Computed values

We ran DFT (r2SCAN) on NiCu2Al [P4/mmm] and found that its density of states within about 0.2 eV of the Fermi level is 0.444 states/eV per atom, its mean Fermi velocity is 5.724 10⁵ m/s, its shear modulus (Hill average) is 64.84 GPa, its Young's modulus (Hill average) is 172.3 GPa, its elastic constant C11 is 205.1 GPa and its elastic constant C12 is 163.3 GPa.